Calculated properties

LC-ωPBE-D3(BJ)/SMD//B3LYP-D4 predicts that the aqueous cleavage of the Si-N bond of Si(OSi(OH)3)(OH)2-NHSiH3 (a cluster model of nitride with silica on it) by HF with HCl (3 further explicit waters, etchant at 1 mol/L, its parts already together, associative path) (remark: this method missed its lab check; the change with temperature is unreliable; ωB97M-V's Si-N barriers are far below those from measured etch rates) has a log10(k_Eyring/s⁻¹) per bond at 80 °C with 1 mol/L pre-associated etchant of 8.5.

ωB97M-V/C-PCM//B3LYP-D4 gives cleavage of the Ge-Ge linkage in the Ge cluster model GeH(GeH3)(OH)-GeH3 by aqueous F⁻ together with NH4⁺ (3 further explicit waters, etchant at 1 mol/L, its parts already together, direct path with no adduct) (remark: this method missed its lab check; the change with temperature is unreliable; ωB97M-V's barriers for Ge and SiGe are far above those from measured etch rates) a log10(k_Eyring/s⁻¹) per bond at 80 °C with 1 mol/L pre-associated etchant of -7.4.